{"formula": "CuAl2", "sg": "I4/mcm", "case": "randomly placed P atoms on Al sites, 11.9 per 100 lattice sites, or 18% of the Al sites, atoms at rest, averaged over directions", "xc": "LDA + Kubo-Greenwood on PBEsol geometries", "remark": "many defects may have changed form on relaxing; not fully relaxed", "residual (zero-temperature) resistivity [μΩ-cm]": 60.2, "residual electrical resistivity normalized by defect concentration [μΩ cm per % of sites]": 5.1}
{"formula": "titanium disilicide", "sg": "#70", "case": "random distribution of Zn on the Si sublattice, 6.2 defects per 100 lattice sites, i.e. 9% of the Si sublattice, static lattice, directionally averaged", "xc": "LDA + Kubo-Greenwood on PBEsol geometries", "residual (zero-temperature) resistivity [μΩ-cm]": 37.3, "residual electrical resistivity normalized by defect concentration [μΩ cm per % of sites]": 6.0}
{"formula": "Al3Sc", "sg": "Pm-3m", "case": "randomly placed Si atoms on Al sites, 2.9 per 100 lattice sites, or 4% of the Al sites, atoms at rest, averaged over directions", "xc": "LDA + Kubo-Greenwood on PBEsol geometries", "remark": "over 15% unsure, as the sampled cells differ; the extrapolation to zero broadening is over 20% unsure", "residual (zero-temperature) resistivity [μΩ-cm]": 5.1, "residual electrical resistivity normalized by defect concentration [μΩ cm per % of sites]": 1.8}
{"formula": "iridium", "sg": "#225", "case": "random distribution of Ga on the Ir sublattice, 12.0 defects per 100 lattice sites, static lattice, directionally averaged", "xc": "r2SCAN + Kubo-Greenwood on PBEsol geometries", "residual (zero-temperature) resistivity [μΩ-cm]": 52.6, "residual electrical resistivity normalized by defect concentration [μΩ cm per % of sites]": 4.4}
{"formula": "ruthenium", "sg": "#194", "case": "random distribution of Ta on the Ru sublattice, 6.2 defects per 100 lattice sites, static lattice, directionally averaged", "xc": "r2SCAN + Kubo-Greenwood on PBEsol geometries", "residual (zero-temperature) resistivity [μΩ-cm]": 18.7, "residual electrical resistivity normalized by defect concentration [μΩ cm per % of sites]": 3.0}
{"formula": "molybdenum", "sg": "#229", "case": "random distribution of S on the Mo sublattice, 6.0 defects per 100 lattice sites, static lattice, directionally averaged", "xc": "r2SCAN + Kubo-Greenwood on PBEsol geometries", "residual (zero-temperature) resistivity [μΩ-cm]": 51.5, "residual electrical resistivity normalized by defect concentration [μΩ cm per % of sites]": 8.6}